DFT results

[MACE-MPA-0 (machine-learned potential)] orthorhombic Ag2ZrSe3 in Cmc21: average volume per atom = 27.8 A^3/atom
[PET-OMat-S (machine-learned potential)] trigonal Ga4AlBAs6 in P3m1: Hill shear modulus = 41.21 GPa, Hill Young's modulus E_H = 102.6 GPa, single-crystal elastic constant C11 = 123.6 GPa, single-crystal elastic constant C12 = 41.07 GPa, single-crystal elastic constant C13 = 31.99 GPa, single-crystal elastic constant C33 = 147.4 GPa
[DFT (r2SCAN)] PtZn7Ni in Fmm2, on the lattice of PtZn7Ag: K_0 = 85 GPa
[DFT-PBEsol] orthorhombic YNiPb2 in Cmcm: formation energy per atom = -0.21 eV atom⁻¹
[MS-B86bl] tetragonal Ir2Cu2Al3 in I4mm: density of electronic states g(E) within roughly 0.2 eV on either side of the Fermi level = 0.218 states/eV per atom
[r²SCAN+rVV10] tetragonal Ba4Zr3TiO12 in P4/mmm, at a pressure of 8 GPa (remark: doubtful): orientationally averaged effective hole mass (harmonic average) = 1.416 m_0
[vdW-DF-cx] Ti2ZnN MAX phase, +1% isotropic strain within the (0001) plane: density of electronic states g(E) within roughly 0.2 eV on either side of the Fermi level = 0.510 states/eV per atom
[EV93] Pt2Al3 in P-3m1, -2% uniaxial strain along [11-20]: density of electronic states g(E) within roughly 0.2 eV on either side of the Fermi level = 0.173 states/eV per atom
[MACE-MPA-0 (machine-learned potential)] monoclinic Ru7Al3 in C2/m, at a pressure of 8 GPa: average volume per atom = 13.6 A^3/atom
[r²SCAN+SOC] tetragonal Pd2AgSn in P4/mmm: density of electronic states g(E) within roughly 0.2 eV on either side of the Fermi level = 0.580 states/eV per atom
[EV93] orthorhombic Cu2ZnSnS4 in Aem2: calculated band-gap energy = 0.00 eV
[DFT (LDA)] AsCl3 in R-3, at 6 GPa (remark: doubtful: it relaxed to a cell whose proportions differ from the given one's by over 8%; without LO-TO splitting): top zone-centre optical mode = 327 cm^-1